First-principles data

Task: estimate the DFT (PBEsol) result for CoCrP (001) [Pnma] (9.9 Å thin film).
Answer: mean NN distance 2.223 Å, slab thickness between the outermost nuclei 8.598 Å and shortest interatomic distance 2.148 Å